Simulation summary

Q: What does r²SCAN on HSE06 geometries give for the N–H complex (N_{O}–H_{i}) in bixbyite In2O3 (Ia-3, #206) (charge +1, spin 1/2, about C1 symmetry, nucleus: In with 5 O at 2.09 to 2.20 Å and 1 N at 2.55 Å, 2.55 Å from the atom with the most spin) (remark: this charge is never the stable one; the isotropic part lacks core polarization)?
A: The A_iso(¹¹⁵In) is -224 MHz and the anisotropic ¹¹⁵In hyperfine interaction constant b (A∥ = a + 2b) is 10.1 MHz.

Q: What does r²SCAN on HSE06 geometries give for the Al–Zn complex (Al_{Ga}–Zn_{Ga}) in monoclinic InGaZnO4 (indium gallium zinc oxide) (P2/m, #10) (Ga and Zn ordered in rows, charge 0, spin 1/2, about Cs symmetry, nucleus: In with 6 O at 2.15 to 2.27 Å, 3.12 Å from the atom with the most spin) (remark: the isotropic part lacks core polarization)?
A: The A_iso(¹¹⁵In) is -17.5 MHz and the anisotropic ¹¹⁵In hyperfine interaction constant b (A∥ = a + 2b) is -0.45 MHz.